| Formula | Symmetry | Functional | Remark | E_f [eV/atom] | experimental value |
|---|---|---|---|---|---|
| AgGa2Al5 | Fmmm | PBEsol | - | 0.01 | - |
| orthorhombic AuBPAs | Pmm2 | PBEsol | - | -0.06 | - |
| tetragonal PbFBr | P4/nmm | PBEsol | - | -1.73 | - |
| orthorhombic NbW₃ | Ama2 | SevenNet-l3i5 (machine-learned potential) | - | -0.05 | - |
| AuAlI4 | I-4 | PET-OMAD-S+D3(BJ) (machine-learned potential) | - | -0.67 | - |
| orthorhombic Zn₂Ag₃CuY | Fmm2 | PBEsol | - | -0.20 | - |
| Nb4Co4Ga2BiSb | I-4 | vdW-DF2 | - | -0.20 | - |
| hexagonal GaFrTe₂ | P6₃/mmc | r2SCAN+SOC | - | -0.54 | - |
| rhombohedral CuMnF₆ | R-3 | r2SCAN+rVV10 | not the ground state; doubtful: it includes the strain energy of another functional's geometry | -2.38 | - |
| Ga3AlP3As | Amm2 | MS0 | - | -0.49 | - |
| K2CaSnGeS4 | Cm | LDA | doubtful: it includes the strain energy of another functional's geometry | -1.18 | - |
| trigonal Sn₃SSe₃Te₂ | P3m1 | r2SCAN | doubtful: it includes the strain energy of another functional's geometry | -0.29 | - |
| ZnTlAlSeTe3 | P1 | r2SCAN+SOC | - | -0.48 | - |
| orthorhombic Sn₂CuAuPd₄ | Amm2 | PBEsol | - | -0.38 | - |
| Ga4TeSe2S | Pm | LDA | - | -0.54 | - |
| tetragonal AuAgMg₂Ba | I4mm | vdW-DF | - | -0.52 | - |
| Ti6Nb2Pd3Pt | I4mm | r2SCAN | - | -0.45 | - |
| Cu2Al3 | P-3m1 | RPA@r2SCAN | - | -0.16 | - |
| tetragonal RuMoV₂ | P4/mmm | WC | doubtful: it includes the strain energy of another functional's geometry | -0.25 | - |
| tetragonal CuPdAsSe | P4/nmm | OFR2 | - | -0.07 | - |
| VAu | P4/mmm | optB86b-vdW | - | 0.05 | - |
| Pb2Zn2SSe3 | Pm | optPBE-vdW | - | -0.53 | - |
| cubic IrScMgSi | F-43m | r2SCAN | - | -0.65 | - |
| GeO2 | Pa-3 | MACE-MPA-0 (machine-learned potential) | - | -1.56 | GeO2 (phase not stated): formation enthalpy = -580 kJ/mol (298 K) |
| tetragonal ordered SrSe₀.₇₅Te₀.₂₅ | I4/mmm | PBEsol+D3 | - | -1.98 | - |
| monoclinic SnInAu₁₀ | C2/m | PET-OMat-S (machine-learned potential) | - | -0.07 | - |
| HfNb4 | C2/m | MACE-MPA-0 (machine-learned potential) | - | 0.03 | - |
| rhombohedral PtIr | R-3m | MACE-MPA-0 (machine-learned potential) | - | 0.08 | - |
| rhombohedral YMg₂N | R-3m | HSE06 | - | -0.28 | - |
| orthorhombic PbRbCsBrI₃ | Imm2 | r2SCAN+SOC | - | -1.48 | - |
| orthorhombic ordered In₀.₂Ga₀.₂Al₀.₆P | Imm2 | r2SCAN+SOC | - | -0.62 | - |
| Ga2Al2As3Bi | Fmm2 | PET-MAD-S 1.6 (machine-learned potential) | - | -0.36 | - |